r2SCAN predicts that Zn<sub>2</sub>GeO<sub>4</sub> [P4<sub>1</sub>22, tetragonal] has an electron density-of-states effective mass of 0.27 m0, a conduction-band effective DOS at room temperature of 3.4e+18 cm^-3, a ΔE to next CB of 2.72 eV, a hole mass of 2.2 m0, a m*<sub>DOS</sub>,h of 7.0 m0 and a N<sub>v</sub> at room temperature of 4.6e+20 cm^-3. r2SCAN+U gives BaGd2NiO5 [Immm] an electron density-of-states effective mass of 0.86 m0, a conduction-band effective DOS at room temperature of 2e+19 cm^-3, a separation between the lowest conduction band and the next one of the same spin of 0.72 eV, a hole mass of 1.7 m0, a m*<sub>DOS</sub>,h of 2.7 m0 and a N<sub>v</sub> at room temperature of 1.1e+20 cm^-3. r2SCAN predicts that Rb<sub>3</sub>TcF<sub>8</sub> [P6<sub>3</sub>mc, hexagonal] has an electron density-of-states effective mass of 21 m0, a conduction-band effective DOS at room temperature of 2.4e+21 cm^-3, a separation between the lowest conduction band and the next one of the same spin of 0.04 eV, a m*<sub>DOS</sub>,h of 29 m0, a N<sub>v</sub> at room temperature of 4e+21 cm^-3 and a valence-band separation E<sub>v1</sub> − E<sub>v2</sub> within the VBM spin channel of 0.00 eV. r2SCAN+U gives EuCrGeO<sub>5</sub> [Pbam, orthorhombic] an electron density-of-states effective mass of 28 m0, a conduction-band effective DOS at room temperature of 3.7e+21 cm^-3, a separation between the lowest conduction band and the next one of the same spin of 0.00 eV, a hole mass of 11 m0, a m*<sub>DOS</sub>,h of 12 m0 and a N<sub>v</sub> at room temperature of 1e+21 cm^-3. r2SCAN+rVV10 predicts that SrPb<sub>2</sub>S<sub>3</sub> [Immm, orthorhombic] has an electron density-of-states effective mass of 0.86 m0, a conduction-band effective DOS at room temperature of 2e+19 cm^-3, a ΔE to next CB of 0.22 eV, a hole mass of 0.31 m0, a m*<sub>DOS</sub>,h of 0.51 m0 and a N<sub>v</sub> at room temperature of 9e+18 cm^-3. r2SCAN predicts that Sm3IrO7 [Pm] has an electron density-of-states effective mass of 7.0 m0, a conduction-band effective DOS at room temperature of 4.6e+20 cm^-3, a separation between the lowest conduction band and the next one of the same spin of 0.19 eV, a hole mass of 6.4 m0, a m*<sub>DOS</sub>,h of 8.2 m0 and a N<sub>v</sub> at room temperature of 5.9e+20 cm^-3. r2SCAN gives BaAg<sub>2</sub>SiO<sub>4</sub> [I-42m, tetragonal] an electron density-of-states effective mass of 0.36 m0, a conduction-band effective DOS at room temperature of 5.5e+18 cm^-3, a ΔE to next CB of 2.66 eV, a hole mass of 1.1 m0, a m*<sub>DOS</sub>,h of 1.1 m0 and a N<sub>v</sub> at room temperature of 3e+19 cm^-3. r2SCAN+rVV10 gives C<sub>13</sub>H<sub>13</sub>NO<sub>4</sub> [P-1, triclinic] an electron density-of-states effective mass of 8.4 m0, a conduction-band effective DOS at room temperature of 6.1e+20 cm^-3, a ΔE to next CB of 0.00 eV, a m*<sub>DOS</sub>,h of 21 m0, a N<sub>v</sub> at room temperature of 2.4e+21 cm^-3 and a VB1–VB2 splitting of 0.00 eV. r2SCAN+rVV10 predicts that CePtCl<sub>6</sub> [C2/m, monoclinic] has an electron density-of-states effective mass of 48 m0, a conduction-band effective DOS at room temperature of 8.4e+21 cm^-3, a ΔE to next CB of 0.01 eV, a hole mass of 2.2 m0, a m*<sub>DOS</sub>,h of 13 m0 and a N<sub>v</sub> at room temperature of 1.2e+21 cm^-3. r2SCAN predicts that BiGeF7 [P21] has an electron density-of-states effective mass of 1.3 m0, a conduction-band effective DOS at room temperature of 3.8e+19 cm^-3, a ΔE to next CB of 0.58 eV, a hole mass of 1.3 m0, a m*<sub>DOS</sub>,h of 1.6 m0 and a N<sub>v</sub> at room temperature of 5.2e+19 cm^-3. r2SCAN+rVV10 gives C<sub>9</sub>H<sub>6</sub>N<sub>2</sub>O<sub>2</sub>S [P-1, triclinic] an electron density-of-states effective mass of 5.7 m0, a conduction-band effective DOS at room temperature of 3.4e+20 cm^-3, a ΔE to next CB of 0.22 eV, a hole mass of 5.3 m0, a m*<sub>DOS</sub>,h of 6.0 m0 and a N<sub>v</sub> at room temperature of 3.7e+20 cm^-3. r2SCAN+U predicts that BaFePoO<sub>6</sub> [C2, monoclinic] has an electron density-of-states effective mass of 1.7 m0, a conduction-band effective DOS at room temperature of 5.6e+19 cm^-3, a separation between the lowest conduction band and the next one of the same spin of 1.39 eV, a separation between E<sub>c</sub>↑ and E<sub>c</sub>↓ of 0.21 eV, a hole mass of 5.2 m0 and a m*<sub>DOS</sub>,h of 4.1 m0. r2SCAN gives Li<sub>2</sub>MgW<sub>2</sub>O<sub>8</sub> [P-1, triclinic] an electron density-of-states effective mass of 8.2 m0, a conduction-band effective DOS at room temperature of 5.9e+20 cm^-3, a ΔE to next CB of 0.20 eV, a hole mass of 3.5 m0, a m*<sub>DOS</sub>,h of 5.8 m0 and a N<sub>v</sub> at room temperature of 3.5e+20 cm^-3. r2SCAN gives Ba<sub>2</sub>InPaO<sub>6</sub> [Fm-3m, cubic] an electron density-of-states effective mass of 43 m0, a conduction-band effective DOS at room temperature of 7e+21 cm^-3, a ΔE to next CB of 0.71 eV, a hole mass of 1.2 m0, a m*<sub>DOS</sub>,h of 11 m0 and a N<sub>v</sub> at room temperature of 9.6e+20 cm^-3. r2SCAN+rVV10 gives Fr<sub>2</sub>RbYBr<sub>6</sub> [Fm-3m, cubic] an electron density-of-states effective mass of 0.36 m0, a conduction-band effective DOS at room temperature of 5.5e+18 cm^-3, a ΔE to next CB of 0.13 eV, a hole mass of 2.7 m0, a m*<sub>DOS</sub>,h of 9.4 m0 and a N<sub>v</sub> at room temperature of 7.2e+20 cm^-3. r2SCAN+U predicts that Y<sub>2</sub>Co<sub>2</sub>O<sub>7</sub> [R-3, rhombohedral] has an electron density-of-states effective mass of 0.76 m0, a conduction-band effective DOS at room temperature of 1.7e+19 cm^-3, a separation between the lowest conduction band and the next one of the same spin of 0.17 eV, a separation between E<sub>c</sub>↑ and E<sub>c</sub>↓ of 0.03 eV, a hole mass of 4.4 m0 and a m*<sub>DOS</sub>,h of 4.7 m0.